Q: What does r2SCAN ΔSCF on r2SCAN+rVV10 geometries give for a C atom (in C8H12Pt; bonded to 2 H and C, and to Si of the surface) of reacted Pt(MeCp)Me3 (split into C9H15Pt (on N and Si) and H (on N)) on pristine β-Si$_3$N$_4$(0001) (coverage 0.67 per nm²) (remark: its lab check passed, but had no case like this; the surface is metastable, as it has a lower form; other products may be lower)?
A: The C 1s BE (vs. E$_{vac}$ of the adsorbate-free surface, one-point calibration to experiment) is 290.29 eV.